First-principles data

| formula | space group | case | functional | remark | surface energy [J m-2] |
|---|---|---|---|---|---|
| WAlB | Cmcm | (150) surface | DFT-r2SCAN | - | 2.2 |
| (01$\bar{1}$2) rhombohedral Ga$_{2}$Zr$_{5}$C$_{3}$ surface | No. 166 | - | r2SCAN+rVV10 | - | 2.0 |
| (110) monoclinic WSn$_{3}$O$_{6}$ surface | No. 15 | - | DFT-r2SCAN | perhaps lowered by a distortion | 0.2 |
| As3TeSe6 | P21/m | (10-2) surface | r2SCAN+rVV10 | perhaps lowered by a distortion | 0.2 |
| RbCuTe2 | P4/nmm | (111) surface | r2SCAN+rVV10 | - | 0.4 |
| (001) tetragonal In$_{4}$Ba$_{9}$ surface | No. 87 | - | DFT-r2SCAN | - | 0.4 |
| (110) monoclinic Ba$_{2}$GeSb$_{2}$ surface | No. 14 | - | r2SCAN+rVV10 | - | 0.6 |
| Ti7Re(CO3)16 | P-1 | (-111) surface | DFT-r2SCAN | perhaps lowered by a distortion | 0.7 |
| (011) monoclinic UZnSr$_{2}$O$_{6}$ surface | No. 14 | - | DFT-r2SCAN | may be polar | 1.4 |
| (112) tetragonal YCsSe$_{4}$ surface | No. 125 | - | DFT-r2SCAN | - | 0.4 |
| (10$\bar{1}$1) trigonal Mg$_{2}$CaAs$_{2}$ surface | No. 164 | - | DFT-r2SCAN | - | 0.6 |
| (111) orthorhombic BiGaLaSb surface | No. 20 | - | r2SCAN+rVV10 | - | 0.8 |